| Crystal | Space group | Case | Functional | Remark | Result |
|---|---|---|---|---|---|
| reaction Ir(C2H4)2(Cp)* + O* → Ir(C2H4)2* + cyclo[CH(O)CHCHCHCH]* on Ir(111) | - | - | r2SCAN+rVV10//rev-vdW-DF2 | the same calculation in rev-vdW-DF2 missed its lab check; only an estimate, as no saddle converged | activation barrier with respect to the separately adsorbed reactants 0.20 eV |
| amorphous InGaZnO4 of low density (4.75 g/cm³) | - | Zn atom (bonded to 4 O; to 5 O without the defect; 2.53 Å from the defect) at an O vacancy (charge +2; the missing O was bonded to 1 In, 1 Ga and 1 Zn; nearest metals Ga at 2.1 Å, In at 2.5 Å, Zn at 2.5 Å, In at 3.3 Å and Ga at 3.4 Å) | DFT (r2SCAN) | such values missed their lab check; a learned potential made the glass | C_Q(⁶⁷Zn) -16.1 MHz; EFG tensor asymmetry 0.31 |
| neutral V atom interacting with a neutral Nb atom in vacuum | - | lowest-energy state found, classical scattering from the repulsive branch, as a function of c.m. collision energy | scalar-relativistic r2SCAN | not checked against measurements | diffusion cross section at 100 eV 3.58 Å²; diffusion cross section at 300 eV 2.35 Å²; diffusion cross section at 1000 eV 1.33 Å²; diffusion cross section at 3000 eV 0.670 Å² |
| the reaction acac* → CH3C(O)CHC(CH2)O* + H* on Mo(111) | - | acac: acetylacetonate | r2SCAN+rVV10//rev-vdW-DF2 | the same calculation in rev-vdW-DF2 missed its lab check | forward activation barrier from the adsorbed reactant 0.35 eV |
| polar Pca2₁ ZrO2 containing Ba on 3.12% of cation sites together with compensating O-site vacancies on 1.56% of O sites | - | all stresses relaxed to zero, one SQS model Zr31BaO63, homogeneous (not domain-wall) switching with polar and spacer layers swapped | r2SCAN+rVV10 | - | mean anion displacement relative to the cations 0.532 angstrom; average dynamical charge per anion along the switching path -1.97 e |
| ZrO2:(Ga,Ta) in the polar Pca2₁ phase, on 3.12% and 3.12% of cation sites respectively | - | all stresses relaxed to zero, one SQS model Zr30GaTaO64, homogeneous (not domain-wall) switching with polar and spacer layers swapped | DFT-PBEsol | the same calculation in r2SCAN+rVV10 missed its lab check; another path to the same state is lower; real films switch at far lower fields | intrinsic coercive field from max. dE/dP along the path, forward switching 13.3 MV/cm; intrinsic switching field from the maximum slope of the energy path, backward 13.3 MV/cm |
| interstitial H in a stack of amorphous Al2O3 between W(110) electrodes with 6.2 more O per nm² | - | 1.2 Å from the electrode's outer plane at interface 1, 8.8×10¹³ per cm² | DFT-PBEsol | one site in one model | number of electrons transferred from the defect to the electrode (Bader) -0.37; qB(H), the net Bader charge -0.40 e |
| polar orthorhombic (Pca21) ZrO2 with Ba on 3.12% of the cation sites and compensating vacancies on 1.56% of the O sites | - | (001) film at +3% biaxial strain, one quasi-random Zr31BaO63 cell | r2SCAN+rVV10 | not checked against measurements | mean strain-clamped static permittivity, electronic plus ionic 30.0; through-thickness static dielectric constant at fixed strain 31.9; direction-averaged optical permittivity 4.99; static k value along the long a-axis at fixed strain 23.2; ε22(0), electronic plus ionic, at fixed strain 34.9; polar-axis (c) static dielectric constant, strain-clamped 31.9 |
| H2O2 on the (0001) face of hydroxylated hexagonal La2O3 with 10.0 OH/nm² | - | molecular adsorbate, areal density 0.83 nm⁻² | r2SCAN+rVV10 | one of several forms of this termination; the surface is metastable, as it has a lower form | shortest O_ads–La_surf bond distance 2.67 angstrom; shortest hydrogen-to-acceptor distance, O-H···O, with the H from the adsorbate 1.52 angstrom; largest Δr(O–H) upon adsorption 0.069 angstrom; largest-magnitude change in O-O bond length on adsorption (signed) 0.014 angstrom |
| reaction ScCl* + H* → Sc* + HCl* on Sc/Si-terminated ScSi(010) (axes c < a < b) | - | - | harmonic transition-state theory on r2SCAN+rVV10//rev-vdW-DF2 | the same calculation in rev-vdW-DF2 missed its lab check on barriers; the program warned about an electronic state; freeing the products takes more than this barrier; probably too high; only an estimate, as no saddle converged; a reactant or product has no intact minimum | log₁₀(k1/s⁻¹), forward step, per site with θ = 1 for each adsorbed reactant, T = 200 °C -20.0; log₁₀(k1/s⁻¹), forward step, per site with θ = 1 for each adsorbed reactant, T = 300 °C -13.9; log₁₀(k1/s⁻¹), forward step, per site with θ = 1 for each adsorbed reactant, T = 400 °C -9.7 |
| fluorinated alpha-Al2O3(0001), 15.3 F/nm² | - | reaction Al* + 3 F* + HNMe2(g) → Al vacancy + AlF2(NMe2)(g) + HF(g) at a top Al atom (originally bonded to 3 O and 3 F), surface unit cell of 1.37 nm² | RPBE//r2SCAN+rVV10 | r2SCAN+rVV10 missed its lab check on which materials etch | overall reaction energy per atom removed 3.37 eV |
| hydroxyl-covered monoclinic HfO2(-111) with OH densities of 2.3 nm⁻² (terminal) and 2.3 nm⁻² (bridging) | - | F atom (bonded to Xe) of intact adsorbed XeF2, adsorbed at an areal density of 0.76/nm² | r2SCAN ΔSCF on r2SCAN+rVV10 geometries | not checked against measurements; at best metastable, as a reacted form is lower; less sure, as electrons probably drifted into a level that the hole pulls down | F 1s XPS chemical shift referenced to the F atom bonded to Xe in the free XeF2 molecule -1.08 eV; F 1s final-state shift (screening part only) vs. Xe-bonded F in XeF2(g) -1.90 eV |
| D022 Al3Hf | I4/mmm | r2SCAN-optimized geometry | PBEsol + Boltzmann transport with a constant mean free path | not checked against measurements | [ρ(B) − ρ(0)]/ρ(0) (orbital, B ⊥ J, mean of three axes, Bλ = 100 T nm) 0.61 %; [ρ(B) − ρ(0)]/ρ(0) (orbital, B ⊥ J, mean of three axes, Bλ = 1000 T nm) 24 %; orbital contribution to the longitudinal magnetoresistance at Bλ = 100 T nm, averaged over x, y and z 0.27 %; orbital contribution to the longitudinal magnetoresistance at Bλ = 1000 T nm, averaged over x, y and z 9.5 % |
| Cr_Hf in free-standing monolayer 1T-HfSe2 | - | - | r2SCAN+rVV10 | depends on the cell's size; a lower bound, as the guest's own compounds aren't counted; not checked against measurements | formation energy of the neutral defect, Hf-rich, relative to body-centred cubic Cr 2.85 eV; formation energy of the neutral defect, Se-rich, relative to body-centred cubic Cr -1.56 eV |
| clean gold (111) surface | - | ordered monolayer of the thiol C2H6S (R-SH → RS* + ½ H2, R = ethyl) | optB88-vdW on rev-vdW-DF2 geometries | not checked against measurements; without the metal adatoms that real thiolates bind; without the herringbone reconstruction; a small difference, which magnifies errors | grafting energy per additional molecule between grafting densities of 3.92 and 4.58 nm⁻² (negative = favourable) -0.9 eV; grafting energy per additional molecule between grafting densities of 4.58 and 5.49 nm⁻² (negative = favourable) 0.2 eV |
| rutile TiO2 with 1 Al for Ti and 1 F for O in 8 formula units | - | lowest arrangement found, (110) film clamped to the lattice of IrO2, space group Cm | r2SCAN+rVV10 | not checked against measurements | mean aluminum–ligand distance 1.922 angstrom; min. Al bond length 1.876 angstrom; effective coordination number (ECN) of aluminum 5.9; largest deviation of Al from its ideal lattice site 0.03 angstrom; mean titanium–ligand distance 1.930 angstrom; min. Ti bond length 1.799 angstrom |
| α-cristobalite SiO2(101) with 4.9 single silanols per nm² | - | reaction O-AlEt2* + NH3 → O-AlEt(NH2)* + C2H6 (co-reactant's ligand exchange; following O-H* + AlEt3 → O-AlEt2* + C2H6; the grafted Al is bonded to one O and one OH of the surface), 1.63 nm² cell | ωB97M-V//r2SCAN+rVV10 with a CCSD(T) cluster correction | not checked against measurements | energy of adsorption before reaction, with negative values for bound states -1.02 eV; reaction energy from separated reactants to separated products -0.48 eV; ΔE_rxn from the separated reactants to the adsorbed products, prior to desorption -0.79 eV; energy needed to release the adsorbed product into the gas phase 0.31 eV |
| the second intermediate in the aqueous cleavage of the Si-Si bond of Si(OH)3-SiH3 (a cluster model of silicon) by OH⁻ | - | 1 further explicit water, etchant at 1 mol/L, associative path; at this point: with the bond broken and a new group on the center | B3LYP-D4/C-PCM | - | Si(central)–Si(leaving) bond length 4.448 angstrom |
| vacuum-separated Hf0.5Zr0.5O2 (110) slab containing 8 cation planes and constructed from the non-centrosymmetric orthorhombic structure (space group Pca2_1) | - | c-axis polarization, plane-by-plane Hf/Zr alternation, top and bottom each with 1 × (2 Cl in place of one O) per 37 Å² cell | LDA on r2SCAN+rVV10 geometries | not checked against measurements | surface energy (mean of both faces, relative to the crystal and free HCl and H2O at 0 K) 0.64 J/m2; energy above the monoclinic bulk (space group P21/c), with HCl and H2O referenced to the free molecules at 0 K 228.7 meV per cation; bulk energy of the parent phase with respect to monoclinic P21/c bulk 43.9 meV per cation; E(products) − E(reactants) per O replaced by 2 Cl when the clean slab reacts with HCl and liberates H2O -2.620 eV; magnitude of the vacuum potential step across the slab 0.00 eV |
| Rh3Te8 | R-3 | r2SCAN-optimized geometry | LAK + Boltzmann transport with a constant relaxation time | the same calculation in r2SCAN missed its lab check on Hall coefficients for a constant mean free path; without dispersion, so weakly bound layers or chains may lie too far apart; so anisotropic that a polycrystal's value can lie far from the mean | ordinary low-field Hall coefficient RH for B ∥ a at 295 K (negative for electrons) -11.7 ×10⁻¹⁰ m³/C; low-field ordinary RH (295 K, H ∥ c) -15.3 ×10⁻¹⁰ m³/C; low-field ordinary Hall constant at 295 K, averaged over field directions (positive if hole-like) -12.9 ×10⁻¹⁰ m³/C |
| gas-phase reaction PbEt4 → PbHEt3 + C2H4 | - | - | ωB97M(2)//PBE0-D3(BJ) | not checked against measurements | reaction enthalpy at 298 K 103.2 kJ mol⁻¹ |
| Al(CH3)I* → Al(CH3)* + I* on Al/Sc-terminated Al3Sc(111) | - | - | optB88-vdW//rev-vdW-DF2 | this method puts whole depositions too far uphill | ΔrE for separately adsorbed species -0.11 eV |
| h-ScRuSi | - | r2SCAN-optimized geometry | LAK | - | ⟨vF⟩ 4.89 ×10⁵ m/s |
| amorphous multicomponent oxide with In, Ga and Zn cations in a mole ratio of 1:2:1 | - | O atom (neighbours Ga at 1.89 Å (which has 3 O), Ga at 1.90 Å (5 O), Ga at 2.09 Å (5 O), Zn at 2.23 Å (5 O); 3.09 Å from the defect) at an O vacancy (charge +1; the missing O was bonded to 2 Ga and 1 Zn; nearest metals Ga at 1.7 Å, Zn at 2.0 Å, Ga at 2.6 Å, Zn at 3.4 Å and Ga at 3.5 Å) | HSE06 on r2SCAN geometries | a learned potential made the glass; this form is never the stable one in HSE06 | s-orbital spin population in the atom's PAW sphere 0.008 electrons; p-orbital spin population in the atom's PAW sphere 0.045 electrons |
| amorphous In-Ga-Zn oxide (In:Ga:Zn = 2:1:1) | - | O atom (bonded to 1 In and 2 Ga; 3.49 Å from the defect) at an O vacancy (charge +2; the missing O was bonded to 1 In and 2 Ga; nearest metals In at 2.1 Å, Ga at 2.6 Å, Ga at 2.7 Å, Zn at 3.2 Å and In at 3.3 Å) | DFT (r2SCAN) | not checked against measurements; a learned potential made the glass; without the cell's charged background, about 0.2 eV higher per unit of positive charge; with the core hole its sign may differ | initial-state O 1s binding energy relative to the average for oxygen in the defect-free film 0.15 eV; initial-state O 1s core-level binding energy shift relative to the same atom in the defect-free structure 0.01 eV |
| gaseous Ga2(C7H13N2)2(Me)4 in the saturated vapor over solid Ga2(C7H13N2)2(Me)4 (C7H13N2 has SMILES CC(C)[N-]C1=NCCC1) | - | molecular crystal, space group P21/c, 2 formula units per primitive cell, hypothetical packing copied from the Al analogue | r2SCAN+rVV10//rev-vdW-DF2 | the same calculation in rev-vdW-DF2 missed its lab check on differences between like compounds; melting and decomposition are ignored | mole fraction at T(P_vap = 1 Torr) 0.00049 |
| gaseous ScCl3(OH2) | - | name: aquatrichloroscandium | binary-encounter-Bethe (BEB) theory on Hartree-Fock orbitals with an ωB97M-V threshold | not checked against measurements; Hartree-Fock's electronic state may differ from DFT's | Maxwellian electron-impact ionization rate coefficient at Te = 2 eV 2.4e-16 m³/s; Maxwellian electron-impact ionization rate coefficient at Te = 3 eV 2.5e-15 m³/s; Maxwellian electron-impact ionization rate coefficient at Te = 5 eV 1.8e-14 m³/s; Maxwellian electron-impact ionization rate coefficient at Te = 10 eV 1e-13 m³/s |
| (2×2)-O/Ru(0001) (0.25 ML, hcp hollow) | - | C atom (in C2H6Al; bonded to 3 H and Al, and to Ru of the surface) of reacted AlMe3 (split into C2H6Al (on O and Ru) and CH3 (on Ru)), adsorbed at an areal density of 0.99/nm² | r2SCAN ΔSCF on r2SCAN+rVV10 geometries | not checked against measurements; other products may be lower | C 1s core-level shift with respect to C bound to 3 H and Al in gaseous TMA, after addition of the adsorbate-free surface work function -0.91 eV; initial-state part of the C 1s shift (relative to C bonded to 3 H and Al in gaseous AlMe3, after adding the adsorbate-free surface's work function) 1.83 eV; final-state (screening) part of the C 1s shift (relative to C bonded to 3 H and Al in gaseous AlMe3, after adding the adsorbate-free surface's work function) -2.74 eV |
| amorphous Ga-Zn oxide (Ga:Zn = 1:2) | - | Ga atom (neighbours O at 1.79, 1.83, 1.92 and 1.93 Å; nearest metal Zn at 2.93 Å; 2.41 Å from the defect) at interstitial H (charge +1; as a hydroxyl; nearest metals Ga at 2.4 Å, Zn at 2.5 Å, Zn at 2.6 Å, Ga at 2.8 Å and Zn at 3.1 Å) | DFT (r2SCAN) | not checked against measurements; a learned potential made the glass; without the cell's charged background, about 0.2 eV higher per unit of positive charge; with the core hole its sign may differ | initial-state Ga 1s binding energy relative to the average for gallium in the defect-free film 0.40 eV; initial-state Ga 1s core-level binding energy shift relative to the same atom in the defect-free structure 0.66 eV |
| dangling bond on an N atom bonded to two Si, near the Si4O5N2–Si(001) interface | - | at a depth of 3.7 Å in amorphous Si4O5N2 from interface 2 | HISS | one site in one model; shallow levels aren't counted | stable charge state q for EF = EV (Si) 0.00 e; stable charge q with the Fermi energy at the bottom of the Si conduction band -1 e |
| Cl substituted for Ni at the Σ3 (111)[1-10] STGB in cubic fluorite-type NiSi2 | - | 1 solute atom per 0.88 nm² | RPBE | not checked against measurements; the solute relaxes over 1 Å off that site | solute binding energy at the most stable site relative to a substitutional site in bulk NiSi2, negative if bound -2.58 eV |
| gaseous Rh(NMe2)3 | - | name: tris(dimethylamido)rhodium | ωB97M-V//ωB97X-D3(BJ) | - | ground-state 2S + 1 value 1 |